Computed values

compound & case & method & remark & E$_{t}$ − E$_{V}$ (+2/+1, m-ZrO$_{2}$) [eV] & E$_{t}$ − E$_{V}$ (+1/0, m-ZrO$_{2}$) [eV] & E$_{t}$ − E$_{V}$ (0/-1, m-ZrO$_{2}$) [eV] \\
\hline
an O vacancy near the interface of monoclinic ZrO2(001) on amorphous SiO2 & 0.8 Å into the monoclinic ZrO2 from interface 2, at a site bonded to 2 Zr & HISS & one site in one model; the same calculation in HSE06 missed its lab check & 4.34 & 5.03 & 5.77 \\